Calculated properties

SnC2O4 (space group C2/c, monoclinic) | r2SCAN+rVV10 | lowest zone-centre optic mode frequency (negative when imaginary): 65.21 cm⁻¹
Ag2HgSnS2Te2 (space group C2, monoclinic) | r2SCAN+D3(BJ) | cell volume per atom: 28 Å³/atom
Cd3STe2 (space group Cmc2_1, orthorhombic) | r2SCAN meta-GGA | computed band-gap energy: 1.3 eV
AlB2Sb3 (space group P3m1) | r2SCAN meta-GGA | volumetric mass density: 5.284 g/cc | mean nearest-neighbour (NN) spacing: 2.340 angstrom | unit cell dimension a: 3.908 angstrom | lattice parameter c: 9.833 angstrom | mean distance between the Sb site and its first-shell neighbors: 2.398 angstrom